PBEsol predicts that AlB4N5 (space group I-4m2, #119) (at 7.5 GPa) (remark: without LO-TO splitting) has a highest zone-center phonon of 1213 cm⁻¹.
PBEsol predicts that OP2Zr2 (space group C2/m, #12) has a lowest optical phonon at the zone centre (negative if imaginary) of 103.5 cm⁻¹.
HSE06 gives Ba2NbO6Tl (space group I4/m, #87) an elastic constant C33 of 229.1 GPa, an elastic constant C44 of 0.32 GPa, a Poisson's ratio (Hill average) of 0.438, a longitudinal speed of sound in a polycrystal of 4.737 km/s, a transverse speed of sound in a polycrystal of 1.578 km/s and an elastic Debye temperature of 217.8 K.
HSE06 predicts that AsGa2In2Sb3 (space group P3m1, #156) (+3% biaxial strain in (0001), no Poisson relaxation) has a density of states within about 0.2 eV of the Fermi level of 0.044 states/eV per atom, an energy relative to the unstrained cell of 18.80 meV/atom and a mean in-plane stress, positive in tension of 3.076 GPa.
r2SCAN gives Ba2CdH6 (space group Fm-3m, #225) a hole mass (harmonic mean over directions) of 0.392 m_e.
r2SCAN predicts that RbNa2AgO2 (space group Pnnm) (remark: doubtful) has a hole mass (harmonic mean over directions) of 5.611 m_e.
r2SCAN predicts that Ga3In3N8Sc2 (space group P3m1, #156) has an electron effective mass of 0.20 electron masses.
PBEsol gives Ge2Ir (space group P6/mmm, #191) a formation energy of 0.5 eV per atom.